Simulation summary

According to PET-MAD-S 1.6+D3(BJ) (machine-learned potential), trigonal ordered In0.5Ga0.5Sb (P3m1, #156) (-1% uniaxial strain parallel to [1-100]) has a cell volume per atom of 31.3 A^3/atom.
According to CHGNet 0.3.0 (machine-learned potential), tetragonal Ba2FeNbO6 (P4/mmm, #123) ((001) biaxial strain, ε = +1.5%) has a cell volume per atom of 14.2 A^3/atom.